Computed values

CCHC(C)CHO* + O* → CCHC(C)CO* + OH* step on the (10-11) surface of Ru; harmonic transition-state theory on optB88-vdW//rev-vdW-DF2 (remark: the same calculation in rev-vdW-DF2 missed its lab check on barriers); log10 of the forward rate constant in s⁻¹ (200 °C, per site at unit coverages): -3.5; log10 of the forward rate constant in s⁻¹ (300 °C, per site at unit coverages): -0.7; log10 of the forward rate constant in s⁻¹ (400 °C, per site at unit coverages): 1.3; log10 of the backward rate constant in s⁻¹ (300 °C, per site at unit coverages): 4.6
H2_ads → 2 H_ads on Mo(110) (preadsorbed Cp, 2.3 nm⁻²), 1.75 nm² of surface per periodic cell; harmonic transition-state theory on r2SCAN+rVV10//rev-vdW-DF2 (remark: the same calculation in rev-vdW-DF2 missed its lab check on clean surfaces' barriers; an adsorbed state may be short-lived); log10 of the forward rate constant in s⁻¹ (200 °C): 13.0; log10 of the forward rate constant in s⁻¹ (300 °C): 13.1; log10 of the forward rate constant in s⁻¹ (400 °C): 13.1
the reaction Ir(CH3NC(CH3)NCH2)(CO)2* → Ir(CO)2* + CH3NC(CH3)NCH2* on Ir(111); harmonic transition-state theory on optB88-vdW//rev-vdW-DF2 (remark: the same calculation in rev-vdW-DF2 missed its lab check on barriers); log10 of the forward rate constant in s⁻¹ (200 °C): 9.4; log10 of the forward rate constant in s⁻¹ (300 °C): 10.0; log10 of the forward rate constant in s⁻¹ (400 °C): 10.3; log10 of the backward rate constant in s⁻¹ (300 °C, per site at unit coverages): 6.8
the reaction CH2C(O)O* → CHC(O)O* + H* on Rh(111); harmonic transition-state theory on optB88-vdW//rev-vdW-DF2 (remark: the same calculation in rev-vdW-DF2 missed its lab check on barriers); log10 of the forward rate constant in s⁻¹ (200 °C): 5.6; log10 of the forward rate constant in s⁻¹ (300 °C): 7.0; log10 of the forward rate constant in s⁻¹ (400 °C): 8.0; log10 of the backward rate constant in s⁻¹ (300 °C, per site at unit coverages): 8.2